r2SCAN molecular dynamics gives one impact of a neutral 25 eV Ar atom on amorphous SiO2 with 1.4 free OH per nm² (incident along the normal, aimed at a point 0.1 Å from the middle of the widest gap between the top atoms, on a line that passes 0.78 Å from O 3.4 Å below the top and 1.48 Å from Si 3.7 Å below the top, slab at 0 K, depths below the host's highest atom, negative above it) (remark: the total energy wasn't well conserved; one trajectory, not a mean; a learned potential made the glass) a gain in potential energy (at 299.3 fs) of 7.52 eV.
r2SCAN molecular dynamics predicts that one impact of a neutral 8 eV He atom on bare W(100) (incident along the normal, on a line that passes 1.27 Å from W at the top and 1.01 Å from W 1.5 Å below the top, slab at 0 K, depths below the host's highest atom, negative above it) (remark: one trajectory, not a mean) has a gain in potential energy (at 97.7 fs) of 0.26 eV.
r2SCAN molecular dynamics gives the recoil ejection of SiCl from the surface of surface formed when 1.7 Cl atoms per nm² are added to clean Si(100) with p(2×2) dimer buckling (kick along the outward normal to the group SiCl as a whole, which has 3 Si-Si bonds to the surface and whose Si lies 1.93 Å below the highest atom, 1.18 nm² cell at 0 K, one trajectory after a recoil of 9.227 eV) a gain in potential energy (at 9.84 fs) of 0.92 eV, a gain in potential energy (at 20.49 fs) of 2.71 eV, a gain in potential energy (at 34.32 fs) of 4.55 eV, a gain in potential energy (at 50.8 fs) of 5.56 eV, a gain in potential energy (at 68.78 fs) of 6.22 eV and a gain in potential energy (at 90.39 fs) of 6.38 eV.
r2SCAN molecular dynamics predicts that one impact of a neutral 14.3 eV Xe atom on bare (111) face of Pt (incident at 45° from the normal, on a line that passes 1.61 Å from Pt at the top and 1.20 Å from Pt at the top, slab at 0 K, depths below the host's highest atom, negative above it) (remark: one trajectory, not a mean) has a gain in potential energy (at 1.3 fs) of -0.07 eV, a gain in potential energy (at 16.5 fs) of -0.10 eV, a gain in potential energy (at 30.6 fs) of -0.12 eV, a gain in potential energy (at 44.7 fs) of -0.03 eV, a gain in potential energy (at 59 fs) of 0.63 eV and a gain in potential energy (at 73.9 fs) of 2.41 eV.
r2SCAN molecular dynamics predicts that one impact of a neutral 25 eV Ar atom on pristine monoclinic HfO2(-111) (incident along the normal, aimed at a point 0.1 Å from the middle of the widest gap between the top atoms, on a line that passes 0.30 Å from O 2.0 Å below the top and 1.78 Å from Hf 1.5 Å below the top, slab at 0 K, depths below the host's highest atom, negative above it) (remark: one trajectory, not a mean) has a gain in potential energy (at 154.3 fs) of 10.44 eV.